DFT results

1. post-reaction complex of the ligand exchange WH3(O)F + AlH3 → WH4(O) + AlH2F in the gas phase, multiplicity = 1: ωB97X-D3(BJ) Mayer bond order (MBO) of the additional O–Al bond linking the reactants 0.73, sum of Hirshfeld charges on the atoms of the first reactant -0.29 e